1. Br₅I₂Mg₂Rb₃ (space group No. 139): r²SCAN+rVV10 shifted to the HSE06 gap energy at which direct absorption first reaches 1 per micrometre 4.33 eV, calculated excess of the optical onset over the energy gap 0.24 eV, energy at which direct absorption first reaches 10 per micrometre 5.84 eV, α at 589 nm (direct transitions only) 0.00 per μm, ideal solar cell efficiency η (thickness L = 0.5 μm, direct absorption) 0.0 %